- Co + SiH3 dissociation channel of the isolated Co(SiH3) molecule: PBE0-D3(BJ)//ωB97X-D3(BJ) (remark: not checked against measurements) bond dissociation energy at 0 K 2.39 eV
- gas-phase dissociation GeMe2(OMe)2 → GeMe2(OMe) + OCH3: B2GP-PLYP-D3(BJ)//ωB97X-D3(BJ) (remark: not checked against measurements) bond dissociation energy at 0 K 4.09 eV
- the gas-phase dissociation MoCl(NH2) → MoCl + NH2: ωB97M-V//ωB97X-D3(BJ) (remark: not checked against measurements) bond dissociation energy at 0 K 3.36 eV
- the gas-phase dissociation Ru(NH3) → Ru + NH3: ωB97M-V//ωB97X-D3(BJ) (remark: not checked against measurements; a ground state's spin is unsure; an atom's spin-orbit lowering may be too small) bond dissociation energy at 0 K 0.41 eV